Calculated properties

- O4Y2Zn (space group Fd-3m): DFT-r2SCAN average electron effective mass 0.38 m0
- I6InNa2Pu (space group R3): r2SCAN+rVV10 shifted to the HSE06 gap long-wavelength refractive index 2.03, electronic dielectric constant 4.11, refractive index at 589 nm 2.27, long-wavelength birefringence 0.012, birefringence at 589 nm 0.124, photon energy hν at the 1 per micron onset of direct absorption 2.12 eV